First-principles data

La2PbI2 in P-3m1, Y substituting for La, 1 in 14 / r2SCAN+D3(BJ) / unit-cell parameter a: 4.634 Å / lattice parameter c: 10.87 Å / ⟨dNN⟩ (dopant site, 6-fold coordination): 3.161 Å / lattice volume change on a per-atom basis: -0.941 %
monoclinic Ba2Al in C2/m / DFT-LDA (remark: doubtful: it includes the strain energy of another functional's geometry) / ΔHf: -0.05 eV per atom